Crystal & System & Functional & Remark & Result \\
\hline
C2/m β-Ga$_{2}$O$_{3}$ with 1.67% Mo substitution on the Ga sublattice (6.3×10²⁰ dopants/cm³) & neutral dopant in a periodic supercell, site coordinated by 6 O, undoped r2SCAN lattice parameters, without SOC & LAK on r²SCAN geometries & not checked against measurements & calculated mean energy of the second-lowest majority-spin impurity band in the gap (above the valence band edge) 2.55 eV; calculated bottom of the second-lowest majority-spin impurity band in the gap (above the valence band edge) 2.52 eV; calculated top of the second-lowest majority-spin impurity band in the gap (above the valence band edge) 2.59 eV; filling of the second-lowest majority-spin impurity band in the gap 100 %; share on Mo of the second-lowest majority-spin impurity band in the gap 79 %; share on Mo's neighbors of the second-lowest majority-spin impurity band in the gap 15 % \\
3C-SiC (F-43m) with In on 3.12% of the C sites (1.5×10²¹ cm⁻³) & periodic array of neutral dopants, at the undoped r2SCAN lattice, no spin-orbit coupling & LAK on r²SCAN geometries & not checked against measurements & calculated mean energy of the second-lowest majority-spin impurity band in the gap (above the valence band edge) 1.70 eV; calculated bottom of the second-lowest majority-spin impurity band in the gap (above the valence band edge) 1.58 eV; calculated top of the second-lowest majority-spin impurity band in the gap (above the valence band edge) 1.91 eV; filling of the second-lowest majority-spin impurity band in the gap 100 %; share on In of the second-lowest majority-spin impurity band in the gap 31 %; share on In's neighbors of the second-lowest majority-spin impurity band in the gap 25 % \\
3C-SiC (F-43m) containing 3.0×10²¹ cm⁻³ of substitutional Al_C (6.25% of the C sublattice) & periodically doped with neutral impurities, r2SCAN cell parameters from before doping, excluding SOC & r²SCAN & not checked against measurements; its carriers are neither clearly free nor bound; the valence band edge is ill-defined & calculated mean energy of the second-lowest majority-spin impurity band in the gap (above the valence band edge) 1.05 eV; calculated bottom of the second-lowest majority-spin impurity band in the gap (above the valence band edge) 0.69 eV; calculated top of the second-lowest majority-spin impurity band in the gap (above the valence band edge) 1.39 eV; filling of the second-lowest majority-spin impurity band in the gap 97 %; share on Al of the second-lowest majority-spin impurity band in the gap 20 %; share on Al's neighbors of the second-lowest majority-spin impurity band in the gap 29 % \\
3.0×10²¹ cm⁻³ Bi-doped SiC (polytype 4H, P63mc, C-site dopant fraction 6.25%) & neutral impurity under periodic boundary conditions, hexagonal-layer site surrounded by 4 Si, site-symmetry group 3m, cell held at the undoped r2SCAN lattice, without spin-orbit coupling & LAK on r²SCAN geometries & not checked against measurements; another form is close in energy, and other methods may prefer it; the valence band edge is ill-defined & calculated mean energy of the second-lowest majority-spin impurity band in the gap (above the valence band edge) 1.25 eV; calculated bottom of the second-lowest majority-spin impurity band in the gap (above the valence band edge) 0.42 eV; calculated top of the second-lowest majority-spin impurity band in the gap (above the valence band edge) 2.32 eV; filling of the second-lowest majority-spin impurity band in the gap 97 %; share on Bi of the second-lowest majority-spin impurity band in the gap 33 %; share on Bi's neighbors of the second-lowest majority-spin impurity band in the gap 24 % \\
1.3×10²¹ cm⁻³ Bi-doped SiC (polytype 4H, P63mc, C-site dopant fraction 2.78%) & neutral impurity under periodic boundary conditions, hexagonal-layer site surrounded by 4 Si, site-symmetry group 3m, cell held at the undoped r2SCAN lattice, without spin-orbit coupling & LAK on r²SCAN geometries & not checked against measurements; another form is close in energy, and other methods may prefer it; its carriers are neither clearly free nor bound; the valence band edge is ill-defined & calculated mean energy of the second-lowest majority-spin impurity band in the gap (above the valence band edge) 0.72 eV; calculated bottom of the second-lowest majority-spin impurity band in the gap (above the valence band edge) 0.36 eV; calculated top of the second-lowest majority-spin impurity band in the gap (above the valence band edge) 1.00 eV; filling of the second-lowest majority-spin impurity band in the gap 100 %; share on Bi of the second-lowest majority-spin impurity band in the gap 30 %; share on Bi's neighbors of the second-lowest majority-spin impurity band in the gap 15 % \\